Calculated properties

Si2N2O on Si(001), N atom (bonded to 4 Si at 1.79 to 1.93 Å; 4.4 Å from the defect's centre; 0.6 Å into the amorphous Si2N2O from the interface) at an N vacancy (charge +1; 3.2 Å into the amorphous Si2N2O from the interface) in a stack by HSE06 ΔSCF (remark: atoms' shifts narrowly missed their lab check; one small model of the interface) -> core-level N 1s binding-energy shift (relative to the same atom without the defect) 1.78 eV
wurtzite-type AlN with calcium substituted on 16.7% and hafnium on 16.7% of the cation sites, biaxially strained (-2%) (0001) film, single Al32Ca8Hf8N48 SQS, coherent polarization reversal through the layered hexagonal phase by HSE06 on r2SCAN+rVV10 geometries (remark: not checked against measurements) -> switching barrier 448.0 meV per formula unit
reaction 1/2 [RhCl(CO)2]2(g) + 2 AlI3(g) → RhAl(s) + AlClI2(g) + 2 CO(g) + 2 I2(g) by rev-vdW-DF2 (remark: this method missed its lab check, putting depositions too far uphill) -> reaction free energy with each gas at 1 bar (200 °C) 0.53 eV, reaction free energy with each gas at 1 bar (300 °C) 0.21 eV, reaction free energy with each gas at 1 bar (400 °C) -0.10 eV
rhombohedral barium titanate, bismuth-on-barium substitution (Bi_{Ba}) by r2SCAN with HSE06 band edges + a polaron self-interaction correction (remark: such peaks were too low in GaN) -> emission peak if radiative (hole capture at charge 0) 3.00 eV
gaseous GeEt3Cl, name: chlorotriethylgermane by binary-encounter-Bethe (BEB) theory on G0W0 levels//ωB97X-D3(BJ) (remark: this method missed its lab check) -> peak total electron-impact ionization cross section 25.4 Å²
amorphous Ga-Zn mixed oxide with a molar Ga-to-Zn ratio of 1:2, O atom (bonded to 1 Ga and 2 Zn; 2.35 Å from the defect) at interstitial H (charge -1; as a hydroxyl; nearest metals Zn at 2.3 Å, Zn at 2.4 Å, Zn at 2.4 Å, Zn at 2.7 Å and Ga at 2.9 Å) by r2SCAN meta-GGA (remark: such values missed their lab check; a learned potential made the glass; it may ionize in a larger cell; metals trap two of the electrons, and in HSE06 such forms are almost never as stable as charge +1; includes a lasting rearrangement of the glass) -> quadrupole coupling C_Q of ¹⁷O 5.29 MHz, field-gradient asymmetry η 0.32
aqueous conversion of [Cd(C2H8N2)(OH)(H2O)2]⁺ (distorted trigonal bipyramidal, singlet, ligand bound by 2 amine N) to [Cd(C2H8N2)(OH)]⁺ (trigonal planar, singlet, ligand bound by 2 amine N), balanced by liquid water; ligand, in any protonation state: ethylenediamine by ωB97M-V/SMD//B3LYP-D4 with no outer waters (remark: not checked against measurements) -> standard Gibbs energy change at 25 °C 12.9 kJ/mol
CH3OH on (CH3)3CN-precovered Mo(321) (3.0 (CH3)3CN/nm²), A = 1.67 nm² by RPBE//rev-vdW-DF2 (remark: the same calculation in rev-vdW-DF2 missed its lab check on clean surfaces; the layer has a lower arrangement that the search missed; the search may have missed a lower arrangement of the layer; the clean surface's cell may differ in width) -> change in adsorption energy from the clean surface (positive if weaker) 0.46 eV
gallium nitride, aluminum–zinc complex (Al_{Ga}–Zn_{Ga}), charge -1, atom: Al with 4 N at 1.85 to 1.91 Å, part of the defect by HSE06 ΔSCF on r2SCAN geometries (remark: such values missed their lab check, which had only other elements) -> core-level Al 2p binding-energy shift (relative to Al on Ga's site at charge 0) -0.54 eV
polar Pca2₁ phase of HfO2 with 12.5 cat.% Y and compensating vacancies on 3.12% of O sites, (001) layer strained biaxially by -2%, random alloy modelled by a single Hf28Y4O62 SQS, no domain walls, long axis as 1 and polarization direction as 3, fluorite taken as the nonpolar reference by r2SCAN meta-GGA (remark: not checked against measurements) -> elastic constant C11 392 GPa, elastic constant C22 401 GPa, elastic constant C33 424 GPa, elastic constant C23 152 GPa, elastic constant C13 132 GPa, elastic constant C12 188 GPa
2H-tungsten diselenide (No. 194), phosphorus–tantalum complex (P_{Se}–Ta_{W}), 2H polytype, at the measured lattice, charge 0, Cs symmetry, local vibrational mode: the 3rd highest of 3, mainly a stretch of Ta-P by r2SCAN meta-GGA -> share of the mode's kinetic energy (on the defect's P) 0.84, share of the mode's kinetic energy (on a Ta 2.42 Å from the defect's P) 0.09, share of the mode's kinetic energy (on a W 2.38 Å from the defect's P) 0.03, angle of the motion from the c axis (for the defect's P) 33 degrees
InAl3As4 (P-43m), B on As's site, an ordered alloy by HSE06 hybrid DFT (remark: not converged with the cell's size) -> transition level above valence band (0/-1) 0.44 eV, transition level below conduction band (0/-1) 1.71 eV, transition level above valence band (-1/-2) 0.71 eV, transition level below conduction band (-1/-2) 1.44 eV